crystal	symmetry	functional	refractive index at 589 nm including excitonic effects
BaCa3O4	Cmmm	HSE06+BSE	2.015
ordered YIn₀.₇₅Ga₀.₂₅O₃	No. 2	HSE06+BSE	2.166